Simulation summary

DFT-r2SCAN run on MgScSe2I [I-4m2], Mn substituting for Sc, 1 in 5 finished: net spin moment of the cell = 4 μB, largest spin moment on one atom = 4.190 μB
DFT-PBE run on MgCu2 [Fd-3m] finished: lattice constant a = 7.047 Å; vs expt.: a = 7.05 Å (cubic Laves, MgCu2 type)